Q: What does r2SCAN + SOC give for hexagonal LuAl3C3 (P63/mmc) (remark: The undoped crystal's own electrons and holes change the coefficient by 10 μV/K or more up to 10¹⁹ per cm³ at 600 K and up to 10²⁰ at 900 K, and the second set's often at heavier doping and lower temperature too. Those values, of which some even have their sign reversed, hang on the gap, and on giving electrons and holes the same relaxation time. r2SCAN usually makes a gap too narrow. HSE06 gives these bands a gap of 0.70 eV)?
A: The undoped Seebeck coefficient at 900 K in the density-of-states scattering model is 4 μV K⁻¹.

Q: What does r²SCAN give for rhombohedral Ce2H4Se (R-3m)?
A: The 300 K effective density of valence-band states NV is 4.8e+20 cm^-3, the separation of the two highest valence bands in the VBM spin channel is 0.00 eV and the energy distance to the opposite-spin VBM is 1.45 eV.

Q: What does r²SCAN give for rhombohedral Mg3Si9B36C (R3m) (temperature: 300 K)?
A: The % of heat-carrying phonon scattering from 4ph processes is 34 and the percentage contribution of tunneling to thermal conductivity is 28.

Q: What does r²SCAN give for the 193Ir Mössbauer spectrum of Ni2IrSb (P4/mmm)?
A: The iridium quadrupole splitting Δ is -3.55 mm/s, the principal component of the electric field gradient at the iridium site is -23.0 ×10²¹ V/m² and the (Vxx − Vyy)/Vzz at the Ir site is 0.00.

Task: estimate the r2SCAN0 result for L12 CrPt3 (Pm-3m).
Answer: formation energy -0.38 eV per atom

Task: estimate the r2SCAN shifted to the HSE06 gap result for monoclinic ordered Rb0.5K0.5F3 (C2/m).
Answer: zero-frequency electronic refractive index 1.96, index of refraction n for 589 nm light 2.32, zero-frequency electronic birefringence Δn(0) 2.021, birefringence Δn at 589 nm 3.097 and Abbe no. 2.0

Q: What does r²SCAN give for hexagonal Sc6PtBi2 (P-62m)?
A: The principal component of the electric field gradient at the platinum site is 22.9 ×10²¹ V/m², the (Vxx − Vyy)/Vzz at the Pt site is 0.00, the principal component of the electric field gradient at the bismuth site is -1.26 ×10²¹ V/m², the Bi quadrupolar coupling constant CQ (absolute value) is 12.9 MHz and the frequency of the uppermost Bi NQR line is 2.14 MHz.

Q: What does r2SCAN+U give for hexagonal rubidium hexafluoromanganate(IV)?
A: The r.m.s. amplitude of thermal vibration of Rb along the c-axis at T = 298 K is 0.148 Å, the u_rms of Rb perpendicular to c at 298 K is 0.135 Å, the r.m.s. amplitude of thermal vibration of Mn along the c-axis at T = 298 K is 0.121 Å, the u_rms of Mn perpendicular to c at 298 K is 0.111 Å, the r.m.s. amplitude of thermal vibration of F along the c-axis at T = 298 K is 0.156 Å and the u_rms of F perpendicular to c at 298 K is 0.147 Å.

Task: estimate the r²SCAN result for Pd6AuAs (C2/m).
Answer: principal component of the electric field gradient at the gold site -6.13 ×10²¹ V/m², (Vxx − Vyy)/Vzz at the Au site 0.04, Au quadrupolar coupling constant CQ (absolute value) 81.1 MHz and frequency of the uppermost Au NQR line 40.6 MHz

Task: estimate the r2SCAN + SOC result for CoRh5Ir2 (I4/mmm).
Answer: anisotropy constant K 0.18 MJ/m³ and magnetocrystalline energy 0.12 meV per magnetic atom

Q: What does r2SCAN+rVV10 give for NbAs(001) deposited on Cu3VS4(100) (remark: this method failed a lab check: work of separation)?
A: The work of separation is 0.35 J/m².

Q: What does r2SCAN with HSE06 band edges give for Al on Si's site in BaSi2O5 (Pnma)?
A: The (+/0) level relative to the valence band maximum is 0.24 eV.

Q: What does r2SCAN + SOC give for orthorhombic RbFeS2 (Immm)?
A: The iron orbital moment m_orb for S ∥ c is 0.033 μ_B and the Fe orbital moment for magnetization along the b axis is 0.031 μ_B.

Task: estimate the r2SCAN with HSE06 band edges result for a GdSi/InGaP2(001) stack (remark: this method failed a lab check: a barrier's change between two contacts on one III–V crystal; this method failed a lab check: a barrier's change between two nitrides or other such compounds on Si or Ge; 4f levels left out).
Answer: n-type barrier height 0.53 eV and p-type barrier height 1.21 eV

Task: estimate the r²SCAN result for tetragonal CaFeCoSi2 (I-4m2).
Answer: Néel temperature TN 107 K, magnetic transition temperature from mean-field theory (MFT) 160 K, paramagnetic Curie–Weiss temperature 81 K, energy width of the spin-wave spectrum 125 meV, highest magnon speed 29 km/s and spin-wave velocity along the slowest direction 19 km/s

Task: estimate the r²SCAN result for monoclinic BaSr4Ni (C2/c).
Answer: principal component of the electric field gradient at the barium site -1.69 ×10²¹ V/m², (Vxx − Vyy)/Vzz at the Ba site 0.94, Ba quadrupolar coupling constant CQ (absolute value) 9.67 MHz, frequency of the uppermost Ba NQR line 5.50 MHz, principal component of the electric field gradient at the nickel site 0.90 ×10²¹ V/m² and (Vxx − Vyy)/Vzz at the Ni site 0.19